Calculated properties

Crystal & Space group & Case & Functional & Remark & ⁶⁹Ga isotropic hyperfine coupling [MHz] & ⁶⁹Ga anisotropic hyperfine parameter b (A∥ = a + 2b) [MHz] \\
\hline
β-Ga2O3 & C2/m, monoclinic & Mo_Ga, charge +1, spin 1, on the Ga site with 6 O at a mean 2.00 Å, about C1 symmetry, nucleus: Ga with 6 O at 1.92 to 2.12 Å, 3.12 Å from the atom with the most spin & HSE06 & the isotropic part lacks core polarization & 65.2 & 1.39 \\
wurtzite GaN & P63mc & Mn on Ga's site next to P on N's site, charge +2, spin 1, about C3v symmetry, nucleus: Ga with 4 N at 1.91 to 2.02 Å, 2.96 Å from the atom with the most spin, mean of 3 alike & DD-PBE0 on HSE06 geometries & the isotropic part lacks core polarization & 29.5 & 2.71 \\